When HgZn3S2Se2 (Pmm2) is calculated with PET-OMat-S (machine-learned potential), the cell volume per atom is 23.5 Å³/atom.
We ran GGA-PBEsol on a neutral Si vacancy defect (site 2 of 6) in Si5C (P-4m2) (48-atom cell, C-rich) (remark: doubtful) and found that its defect formation energy is 2.04 eV.
We ran GGA-PBEsol on Si on the N site in In4NAs3 (P-4m2) (1 in 4) and found that its calculated energy separation between the highest filled and lowest empty states is 0.000 eV.
When In5NP4 (R3m) is calculated with GGA-PBEsol, the cell volume per atom is 23.3 Å³/atom.
We ran r2SCAN+D3(BJ) on a neutral Hg interstitial in CdHg2S2Se (C2) (24-atom cell) and found that its max. displacement of host atoms is 1.397 Å.
We ran GGA-PBEsol on Cr2V5Ta (I4/mmm) and found that its average DOS within approximately ±0.4 eV of the Fermi level is 1.301 states/eV per atom, its G_Hill is 20.80 GPa, its VRH-averaged elastic modulus E is 60.43 GPa, its frequency of the highest optical mode at Γ in the computed cell is 305.3 cm⁻¹, its E_mix (ref. V3Cr and Ta3Cr, both P4/mmm) is 32.78 meV atom⁻¹ and its Poisson's ratio νH in the Hill approximation is 0.453.
We ran r2SCAN meta-GGA on the (110) surface plane of AlMg3Sr4 (P4/mmm) (11.4 Å film) and found that its average nearest-neighbor distance ⟨dNN⟩ is 3.416 Å, its slab thickness between the outermost nuclei is 9.192 Å and its minimum distance between any two atoms is 3.336 Å.
We ran HISS on Hf on the Ta site in NbTaSi3C5 (P3m1) (1 in 4) and found that its average DOS within approximately ±0.4 eV of the Fermi level is 0.176 states/eV per atom.
We ran HSE06 hybrid DFT on the (001) surface of pyrite-type GeN2 (Pa-3) (4.7 Å film) and found that its conduction band minimum below the vacuum level is 3.31 eV.
When Al3Ni2La (P6/mmm) is calculated with HSE06 hybrid DFT, the average DOS within approximately ±0.4 eV of the Fermi level is 0.483 states/eV per atom.
When the (100) surface plane of SnAuBa (Imm2) (4.9 Å film) is calculated with GGA-PBEsol, the IP is 2.88 eV.
We ran HSE06 hybrid DFT on Sn on the In site (site 3 of 4) in In5Pt (C2/m) (1 in 20) and found that its average DOS within approximately ±0.4 eV of the Fermi level is 0.229 states/eV per atom.
When a neutral Ca-on-In antisite in Ca2InBi5 (I4/mmm) (32-atom cell) is calculated with GGA-PBEsol, the average DOS within approximately ±0.4 eV of the Fermi level is 0.505 states/eV per atom.
When the (010) surface plane of AlCs6Sb3 (P21/m) (6.4 Å film) is calculated with HSE06 hybrid DFT, the calculated minimum direct band gap is 0.768 eV.
We ran r2SCAN+SOC on a neutral Zr vacancy defect in a sheet of TaZr2S6 (27-atom cell) (remark: doubtful) and found that its workfunction is 6.73 eV.
We ran PET-MAD-S 1.6 (machine-learned potential) on HfZrO4 (I41/amd) and found that its cell volume per atom is 10.8 Å³/atom.